Computed values

Formula & Symmetry & Functional & Result \\
\hline
intermetallic Mn$_{24}$Al$_5$ & I-43m & r²SCAN & mean net atomic charge of Mn from Bader analysis -0.17 e; mean net atomic charge of Al from Bader analysis 0.82 e \\
intermetallic Mg$_5$Cu$_6$Zn & Immm & r²SCAN & ε$_2$ at 3 eV excluding the intraband (Drude) term 5.6; ε$_2$ at 5 eV excluding the intraband (Drude) term 3.3 \\